DFT results

Within DD-PBE0 on HSE06 geometries, the vacancy-P pair (V_Hf–P_Si) in hafnium orthosilicate (I4₁/amd, No. 141) (charge 0, spin 1/2, about C1 symmetry, nucleus: Hf with 8 O at 1.97 to 2.36 Å, 2.36 Å from the atom with the most spin) (remark: this charge is never the stable one) is found to have a Voronoi spin population of the atom of -0.008 electrons.

The W-Al pair (W_Hf–Al_Hf) in ordered Hf₀.₅Zr₀.₅O₂ (Pc, No. 7) (polar orthorhombic phase, Hf and Zr in alternate (001) planes, charge -1, spin 1, about C1 symmetry, nucleus: Zr with 7 O at 2.02 to 2.34 Å, 3.41 Å from the atom with the most spin) was studied in r2SCAN on HSE06 geometries, where its Voronoi spin population of the atom equals 0.007 electrons.

Within r2SCAN on HSE06 geometries, the Nb-C pair (Nb_Hf–C_O) in monoclinic hafnia (charge -2, spin 1/2, on the O site with 4 Hf at a mean 2.20 Å, about C1 symmetry, nucleus: Hf with 7 O at 2.05 to 2.27 Å, 3.43 Å from the atom with the most spin) is found to have a Voronoi spin population of the atom of 0.006 electrons.

P on N's site next to interstitial N in wurtzite GaN (P63mc) (charge 0, spin 1/2, about Cs symmetry, nucleus: P with 1 N at 1.61 Å and 4 Ga at 2.17 to 2.67 Å, part of the defect and with the most spin) was studied in PBEsol on HSE06 geometries, where its Voronoi spin population of the atom equals 0.538 electrons.